| formula | system | functional | remark | IR band intensity per simulation cell (electric field along the surface normal) [km/mol] |
|---|---|---|---|---|
| amorphous SiO2 surface carrying 4.1 × 10¹⁴ OH/cm² | band of the rock of CH2 bonded to two C (mixed with the rock of CH3 bonded to C; one mode per cell) at the reacting site before the step O-H* + O-Ru(EtCp)* → (O)2Ru* + EtCpH (earlier: Ru(EtCp)(dmpd) binds at O-H and loses dmpd as Hdmpd; dmpd = 2,4-dimethylpentadienyl), simulation cell of 1.5 nm² | r2SCAN+rVV10 | not checked against measurements; one small patch, and a learned potential made the glass | 0.0 |
| Si(110) covered with hydrogen except at the reacting site | band of the twist of SiH2 bonded to Ge and Si (mixed with the rock of SiH3 bonded to Si; one mode per cell) at the reacting site after the step Si2H6(g) → Si2H5* + H* (at two bonded surface atoms (bare Si and bare Ge)), simulation cell of 1.3 nm² | rev-vdW-DF2 | not checked against measurements; the product may have lower forms | 0.8 |